Simulation summary

r2SCAN gives Er2Fe3Ga (R-3m) a shear modulus of 59 GPa and a Young's modulus of 147 GPa. r2SCAN gives the (100) Mn2Ga5 surface (#127) a surface energy of 1.03 J/m². r2SCAN gives the (211) CsCl-type MgAu surface a work function of 3.94 eV. AFQMC on cohesion (with the RPA's size correction) predicts that MgSc2O4 (Fd-3m) has a cohesive energy by AFQMC of 6.54 eV per atom and a share of the cohesive energy that comes from correlation of 30 %. r2SCAN gives the (001) surface of Ti3Pd2 (P4/mmm) a surface energy of 1.88 J/m². HSE06 predicts that K2NaCl3 (P-3m1) has a computed least direct gap of 6.52 eV. r2SCAN gives the (111) Ca2HfO4 surface (#55) an ionization potential of 4.93 eV. Measurements on Li2O (Fm-3m) find a cohesive energy of 275.99 kcal/mol, or 3.9894 eV per atom (single crystal, 0 K). diffusion Monte Carlo on cohesion (with LDA's fixed nodes) gives Li2O (Pnma) a cohesive energy by diffusion Monte Carlo of 3.93 eV per atom.